{"formula": "Sc3SeTe", "sg": "No. 11", "xc": "DFT (r2SCAN)", "C44 [GPa]": 48.2, "C55 [GPa]": 28.5, "C66 [GPa]": 58.9, "C15 [GPa]": 6.5, "C25 [GPa]": 8.5, "C35 [GPa]": -9.2}
{"formula": "Ru6ZnZr5", "sg": "No. 71", "xc": "DFT (r2SCAN)", "C11 [GPa]": 303, "C12 [GPa]": 121, "C13 [GPa]": 153, "C22 [GPa]": 336, "C23 [GPa]": 125, "C33 [GPa]": 301}
{"formula": "Y2CoSn2", "sg": "C2/m", "xc": "DFT (r2SCAN)", "C44 [GPa]": 56.4, "C55 [GPa]": 45.1, "C66 [GPa]": 43.7, "C15 [GPa]": -4.7, "C25 [GPa]": 6.6, "C35 [GPa]": 1.8}
{"formula": "AlLaTe3", "sg": "No. 12", "xc": "r2SCAN+rVV10", "C46 [GPa]": 1.1}
{"formula": "Co2Ga4MnNi", "sg": "No. 166", "xc": "DFT (r2SCAN)", "C11 [GPa]": 256, "C12 [GPa]": 129, "C13 [GPa]": 96.5, "C33 [GPa]": 262, "C44 [GPa]": 51.6, "C14 [GPa]": -36.7}
{"formula": "AgCr4MgSe8", "sg": "No. 216", "xc": "DFT (r2SCAN)", "C11 [GPa]": 89.5, "C12 [GPa]": 61.8, "C44 [GPa]": 19.3}
{"formula": "IrMgSc2", "sg": "No. 123", "xc": "DFT (r2SCAN)", "remark": "elastically unstable", "C11 [GPa]": 80.5, "C12 [GPa]": 114, "C13 [GPa]": 63.3, "C33 [GPa]": 69.8, "C44 [GPa]": 66.6, "C66 [GPa]": 40.0}
{"formula": "CNb2", "sg": "No. 164", "xc": "DFT (r2SCAN)", "C11 [GPa]": 428, "C12 [GPa]": 150, "C13 [GPa]": 122, "C33 [GPa]": 436, "C44 [GPa]": 69.9, "C14 [GPa]": -43.5}